Calculated properties

## divanadium pentoxide, two-dimensional (2D) nanosheet, under an in-plane biaxial strain of +1.5%
DFT (PBE) results
EA: 7.19 eV

## MoW2S3Se3, two-dimensional (2D) nanosheet, +3.6% in-plane uniaxial strain perpendicular to the shortest lattice vector
BLYP results
remark: doubtful
EA: 3.76 eV

## moly disulfide, two-dimensional (2D) nanosheet, under an in-plane biaxial strain of +4%
DFT (PBE) results
EA: 4.86 eV

## Sc2CdSe4, two-dimensional (2D) nanosheet, in the unit cell of MgSc2Se4
DFT (PBEsol) results
EA: 4.23 eV

## Sn3PbS2Se2, sheet
hybrid DFT (HSE06) results
remark: doubtful
EA: 2.73 eV

## germanium(IV) selenide, two-dimensional (2D) nanosheet
DFT (PBE) results
EA: 4.37 eV

## W2Mo2S5Se3, sheet
DFT (LDA) results
remark: doubtful
EA: 4.00 eV

## ordered In0.5Ga0.5S, two-dimensional (2D) nanosheet
PBEsol+D3(BJ) results
remark: doubtful
EA: 3.91 eV